With PW91, we obtain for neutral As on the P site (As_P) in Al2PAs (P3m1, No. 156) (+1.2% biaxial (0001) strain, 36-atom supercell, elemental reference states) (remark: doubtful: it includes the strain energy of another functional's geometry) a defect formation energy of 0.25 eV.
With DFT-LDA, we obtain for neutral S on the Sb site (S_Sb) in BiSbS3 (P-1, No. 2) (30-atom supercell, referenced to the pure elements) (remark: doubtful: it includes the strain energy of another functional's geometry) a defect formation energy of 1.38 eV.
With r²SCAN, we obtain for a neutral P self-interstitial (P_i) in Al4PAs3 (Amm2, No. 38) (64-atom supercell, referenced to the pure elements) a defect formation energy of 3.07 eV.
Calculations on neutral P on the In site (P_In) (next to 2 As, 2 P and 2 Sb) in In4PAs2Sb (Cmmm, No. 65) (32-atom supercell, referenced to the pure elements) with GGA-PBEsol yield a defect formation energy of 0.51 eV.